Within r2SCAN+rVV10, bis(1-dimethylamino-2-propoxo)nickel adsorbed on a-SiO2 with an OH site density of 4.1 sites/nm² (1.45 nm² supercell) (remark: one patch of a glass that a learned potential made; the slab has a lower form) is found to have a shortest distance from the molecule's O to the surface's H of 1.37 Å and a net Bader charge of the adsorbed molecule of 0.19 e.

Within r2SCAN+rVV10, tricarbonyl(trimethylenemethane)ruthenium adsorbed on a full inhibitor layer of 3-hexyne (bound by hexyne + H* → C6H11*; 2.8 per nm²), less one molecule per cell, on wurtzite-type CoO(0001) surface with a bridging OH coverage of 5.7 nm⁻² (model of the native oxide of Co) (1.40 nm² supercell) is found to have a shortest distance from the molecule's O to the surface's H of 2.21 Å, a height of the precursor's Ru above the undisturbed layer's top heavy atom of -0.5 Å and a net Bader charge of the adsorbed molecule of -0.03 e.

MoO2Cl2 adsorbed on a full inhibitor layer of pyridine (bound by pyridine → C5H4N* + H*; 2.0 per nm²), less one molecule per cell, on amorphous MoO3 with 4.1 OH per nm² (a model of molybdenum's native oxide) (1.46 nm² cell) was studied in r2SCAN+rVV10 (remark: a better pose may have been missed; its electronic state is in doubt; one patch of a glass that a learned potential made), where its shortest distance from the molecule's O to the surface's H equals 1.54 Å, its shortest distance from the molecule's Mo to the surface's O equals 2.00 Å, its height of the precursor's Mo above the undisturbed layer's top heavy atom equals -0.3 Å and its net Bader charge of the adsorbed molecule equals -0.19 e.

Within r2SCAN+rVV10, MoO2Cl2 adsorbed on a full inhibitor layer of aniline (bound by aniline + OH* → C6H6N* + H2O; 3.3 per nm²) on La2O3(0001) (hexagonal, hydroxylated, 10.0 OH/nm²) (1.20 nm² supercell) (remark: the slab has a lower form; the surface has many forms, and lower ones may exist) is found to have a shortest distance from the molecule's O to the surface's H of 2.02 Å, a height of the precursor's Mo above the undisturbed layer's top heavy atom of -0.3 Å and a net Bader charge of the adsorbed molecule of -0.13 e.